Task: estimate the r2SCAN+rVV10 result for a zero-bias junction of FE Hf0.5Zr0.5O2(001) (Pca2_1) with Ti-terminated TiN(111) on both sides (8 cation planes thick, ordered alloy, rock-salt TiN strained to fit the film, abrupt single-domain model, polarization counted from cubic fluorite, with 1/2 H added for each outermost cation at its top interface, polarized away from the top interface, at the interface that the polarization points away from) (remark: not checked against measurements; the film became distorted at an interface).
Answer: Δz_max of the film's O beyond its outermost cations 1.63 Å

Q: What does r2SCAN+rVV10 give for a short-circuited Ir(111)/Hf0.5Zr0.5O2(111)/Ir(111) capacitor with the film in the ferroelectric Pca2_1 phase (6 cation planes thick, ordered alloy, fcc Ir strained to fit the film, abrupt single-domain model, polarization counted from cubic fluorite, with 1/2 F added for each outermost cation at its top interface, polarized toward the top interface, at the interface that the polarization points toward) (remark: not checked against measurements; the film reconstructed here)?
A: The Δz_max of the film's O beyond its outermost cations is 1.05 Å.